Lu/Nb co-doped orthorhombic Pbcn HfO2 with 6.25% Lu and 6.25% Nb on the cation sites, stress-free, Hf28Lu2Nb2O64 SQS supercell, one configuration
functional: r2SCAN+rVV10
Lu effective coordination number: 5.9
average bond length of Lu: 2.184 angstrom
Hf effective coordination number: 5.8
average bond length of Hf: 2.079 angstrom
Nb effective coordination number: 5.6
average bond length of Nb: 1.983 angstrom

Lu-substituted polar orthorhombic ZrO2 with Lu on 6.25% of cation sites and 1.56% of the O sites vacant to compensate it, (111) growth plane, -2% biaxial strain, disorder represented by a single quasi-random Zr30Lu2O63 supercell
functional: r2SCAN+rVV10
Lu effective coordination number: 6.4
average bond length of Lu: 2.204 angstrom
Zr effective coordination number: 6.7
average bond length of Zr: 2.130 angstrom
O effective coordination number: 3.4
average bond length of O: 2.133 angstrom

Lu/Nb co-doped orthorhombic Pbcn HfO2 with 12.5% Lu and 12.5% Nb on the cation sites, stress-free, Hf24Lu4Nb4O64 SQS supercell, one configuration
functional: r2SCAN+rVV10
Lu effective coordination number: 5.8
average bond length of Lu: 2.182 angstrom
Hf effective coordination number: 5.8
average bond length of Hf: 2.079 angstrom
Nb effective coordination number: 5.5
average bond length of Nb: 1.977 angstrom

monoclinic P21/c Hf0.5Zr0.5O2 with 6.25% cation-site Lu doping and 1.56% of O sites vacant for charge compensation, film constrained in plane to the (111) net of the polar phase, biaxially strained by +2%, own lowest-energy orientation, alloy modeled by one Hf15Zr15Lu2O63 SQS
functional: r2SCAN+rVV10
Lu effective coordination number: 6.2
average bond length of Lu: 2.200 angstrom
Hf effective coordination number: 6.7
average bond length of Hf: 2.124 angstrom
Zr effective coordination number: 6.6
average bond length of Zr: 2.136 angstrom

non-polar orthorhombic (Pbcn) Hf0.5Zr0.5O2 with Lu on 6.25% of the cation sites and compensating vacancies on 1.56% of the O sites, stress-free, one quasi-random Hf15Zr15Lu2O63 cell
functional: r2SCAN+rVV10
Lu effective coordination number: 5.4
average bond length of Lu: 2.172 angstrom
Hf effective coordination number: 5.8
average bond length of Hf: 2.083 angstrom
Zr effective coordination number: 5.6
average bond length of Zr: 2.089 angstrom

polar orthorhombic (Pca21) Hf0.5Zr0.5O2 with Lu on 12.5% of the cation sites and Ta on 12.5% of the cation sites, stress-free, one quasi-random Hf12Zr12Lu4Ta4O64 cell
functional: r2SCAN+rVV10
Lu effective coordination number: 6.7
average bond length of Lu: 2.224 angstrom
Hf effective coordination number: 6.7
average bond length of Hf: 2.133 angstrom
Zr effective coordination number: 6.7
average bond length of Zr: 2.144 angstrom

Lu/Ta-codoped HfO2 in the antipolar Pbca phase, 6.25 cation% Lu and 6.25 cation% Ta, stress-free, Hf28Lu2Ta2O64 SQS supercell, one configuration
functional: r2SCAN+rVV10
Lu effective coordination number: 6.8
average bond length of Lu: 2.227 angstrom
Hf effective coordination number: 6.8
average bond length of Hf: 2.133 angstrom
Ta effective coordination number: 6.8
average bond length of Ta: 2.052 angstrom

Lu-doped tetragonal (P42/nmc) HfO2 with Lu on 6.25% of cation sites and compensating vacancies on 1.56% of O sites, stress-free, Hf30Lu2O63 SQS supercell, one configuration
functional: r2SCAN+rVV10
Lu effective coordination number: 7.6
average bond length of Lu: 2.280 angstrom
Hf effective coordination number: 6.7
average bond length of Hf: 2.142 angstrom
O effective coordination number: 3.4
average bond length of O: 2.149 angstrom

Hf0.5Zr0.5O2:Lu,Ta (6.25 and 6.25 cat%, respectively) in the monoclinic P21/c phase, stress-free, Hf14Zr14Lu2Ta2O64 SQS supercell, one configuration
functional: r2SCAN+rVV10
Lu effective coordination number: 6.7
average bond length of Lu: 2.218 angstrom
Hf effective coordination number: 6.7
average bond length of Hf: 2.127 angstrom
Zr effective coordination number: 6.7
average bond length of Zr: 2.140 angstrom

Lu-doped tetragonal (P42/nmc) HfO2 with Lu on 18.8% of cation sites and compensating vacancies on 4.69% of O sites, stress-free, Hf26Lu6O61 SQS supercell, one configuration
functional: r2SCAN+rVV10
remark: the tetragonal cell is distorted, and is tetragonal only on average; nearer to cubic than to tetragonal
Lu effective coordination number: 7.3
average bond length of Lu: 2.276 angstrom
Hf effective coordination number: 6.8
average bond length of Hf: 2.140 angstrom
O effective coordination number: 3.6
average bond length of O: 2.160 angstrom

polar orthorhombic (Pca21) ZrO2 with Lu on 12.5% of the cation sites and Nb on 12.5% of the cation sites, stress-free, one quasi-random Zr24Lu4Nb4O64 cell
functional: r2SCAN+rVV10
Lu effective coordination number: 6.7
average bond length of Lu: 2.227 angstrom
Zr effective coordination number: 6.7
average bond length of Zr: 2.145 angstrom
Nb effective coordination number: 6.3
average bond length of Nb: 2.037 angstrom

tetragonal (P42/nmc) ZrO2 with Lu on 18.8% of the cation sites and compensating vacancies on 4.69% of the O sites, stress-free, one quasi-random Zr26Lu6O61 cell
functional: r2SCAN+rVV10
remark: nearer to cubic than to tetragonal
Lu effective coordination number: 7.5
average bond length of Lu: 2.288 angstrom
Zr effective coordination number: 6.8
average bond length of Zr: 2.154 angstrom
O effective coordination number: 3.6
average bond length of O: 2.175 angstrom

Lu/Ta-codoped ZrO2 in the antipolar Pbca phase, 6.25 cation% Lu and 6.25 cation% Ta, stress-free, Zr28Lu2Ta2O64 SQS supercell, one configuration
functional: r2SCAN+rVV10
Lu effective coordination number: 6.9
average bond length of Lu: 2.233 angstrom
Zr effective coordination number: 6.8
average bond length of Zr: 2.148 angstrom
Ta effective coordination number: 6.8
average bond length of Ta: 2.052 angstrom

TiO2:Lu (rutile, 2 Lu_Ti + 1 V_O in 16 f.u.), lowest-energy configuration found, zero stress, space group P1
functional: r2SCAN+rVV10
remark: not checked against measurements; the rutile cell can't hold a distortion that may lower it
effective coordination number (ECoN) of Lu: 6
maximum Lu displacement from the ideal position: 0.17 angstrom
maximum O displacement from the ideal position: 0.29 angstrom

P42/nmc tetragonal ZrO2 containing 3.12% lutetium and 3.12% niobium on the metal sites, stress-free, Zr30LuNbO64 SQS supercell, one configuration
functional: r2SCAN+rVV10
Lu effective coordination number: 7.5
average bond length of Lu: 2.267 angstrom
Zr effective coordination number: 6.7
average bond length of Zr: 2.155 angstrom
Nb effective coordination number: 4.3
average bond length of Nb: 1.922 angstrom

Lu/Nb co-doped orthorhombic Pbcn HfO2 with 3.12% Lu and 3.12% Nb on the cation sites, stress-free, Hf30LuNbO64 SQS supercell, one configuration
functional: r2SCAN+rVV10
Lu effective coordination number: 5.9
average bond length of Lu: 2.185 angstrom
Hf effective coordination number: 5.8
average bond length of Hf: 2.080 angstrom
Nb effective coordination number: 5.6
average bond length of Nb: 1.986 angstrom